Simulation summary

When CoNiSi2 (Pmc2_1, orthorhombic) ((010) plane strained biaxially by +3%) is calculated with PET-OMAD-S (machine-learned potential), the atomic volume is 11.9 Å³ per atom. When Ga2Al2P3As (Pm, monoclinic) ((100) plane strained biaxially by +1.2%) is calculated with HSE06@PBE, the calculated lowest direct bandgap is 2.141 eV. We ran GFN1-xTB (tight binding) on ordered Ge0.75Sn0.25 (P3m1, trigonal) and found that its lowest optical phonon frequency at Γ (imaginary shown as negative) is 28.63 1/cm. When HfSO5 (Pnma, orthorhombic) is calculated with PBE, the crystal density is 4.239 g cm⁻³, the mean distance to the closest neighbouring atom is 1.609 Å, the lattice parameter a is 11.69 Å, the lattice parameter b is 5.578 Å, the unit cell dimension c is 6.983 Å and the average of the 6 shortest interatomic distances from the Hf site is 2.100 Å. We ran GW (G0W0@PBE) on CrSi2 (P6_422, hexagonal) (ε_[0001] = +1.2%, uniaxial) and found that its calculated lowest direct bandgap is 0.724 eV. In experiments on unstrained CrSi2 (P6222), the smallest direct gap is 0.67 eV (optical absorption). We ran PBEsol on SnBe4SSe4 (Imm2, orthorhombic) and found that its atomic volume is 19.1 Å³ per atom. We ran r²SCAN on Ba2ZrNbO6 (Fm-3m, cubic) and found that its D(E) averaged from about 0.2 eV below to about 0.2 eV above E_F is 0.220 states/eV per atom and its relative energy vs. the P4/mmm polymorph is -1.76 meV atom⁻¹. When ordered Mg0.5Zn0.5Cl2 (I4_1/amd, tetragonal) is calculated with PET-MAD-S 1.6 (machine-learned potential), the lowest optical phonon frequency at Γ (imaginary shown as negative) is -199.7 1/cm. We ran PBE on BiTe (R-3m, rhombohedral) ((0001) plane strained biaxially by +1%) and found that its lattice parameter a is 4.886 Å, its unit cell dimension c is 9.833 Å, its crystal density is 8.247 g cm⁻³, its mean distance to the closest neighbouring atom is 3.263 Å, its minimum first-shell distance around Bi is 3.263 Å and its maximum distance from Bi to its first-shell neighbors is 3.263 Å. In the lab, unstrained BiTe (tsumoite, P-3m1) shows a density of 8.23 g/cm³. When TaSi4C3Ge2 (R3m, rhombohedral) is calculated with PET-OMat-S (machine-learned potential) (remark: doubtful: it includes the strain energy of another functional's geometry), the ΔH_f is 0.10 eV atom⁻¹. We ran r2SCAN+rVV10 on Al5BN6 (R3) and found that its calculated band gap is 5.11 eV. We ran PBEsol on Fe5Co4Pd (P4/m, tetragonal) and found that its ΔH_f is 0.02 eV atom⁻¹.